Formula	Symmetry	System	Theory	Energy relative to the unstrained cell [meV/atom]	Uniaxial stress, positive in tension [GPa]
Ta<sub>2</sub>NbCo<sub>9</sub>	P4/mmm, No. 123	-1.5% axial strain in the [110] direction	SevenNet-0 (machine-learned potential)	1.666	-3.028
WSiC<sub>2</sub>	Cm, No. 8	+1% axial strain in the [100] direction	DFT-r2SCAN	1.194	3.397
W<sub>3</sub>Mn<sub>3</sub>B<sub>4</sub>	Amm2, No. 38	+1% axial strain in the [001] direction	MACE-MPA-0 (machine-learned potential)	0.908	2.861
SiGe	P3m1, No. 156	-0.5% axial strain in the [1-100] direction	PET-OMAD-S (machine-learned potential)	0.167	-0.554